Calculated properties

- ordered Mg0.2Cd0.8Se (R3m), (0001) biaxial strain, ε = +1.2%: PBEsol strain energy 2.099 meV atom⁻¹, avg. in-plane stress (+ = tension) 1.005 GPa
- thortveitite-type scandium pyrogermanate, (100) biaxial strain, ε = -0.75%: MACE-MPA-0+D3(BJ) (machine-learned potential) strain energy 0.874 meV atom⁻¹, avg. in-plane stress (+ = tension) -1.482 GPa
- AlB2N3 (P3m1), uniaxial [11-20] strain of -0.5%: PET-OMAD-S (machine-learned potential) strain energy 0.264 meV atom⁻¹, tension-positive uniaxial stress -2.401 GPa
- arsenic selenide (C2/m), uniaxial [100] strain of -1.5%: r2SCAN+D3(BJ) strain energy 0.757 meV atom⁻¹, tension-positive uniaxial stress -0.616 GPa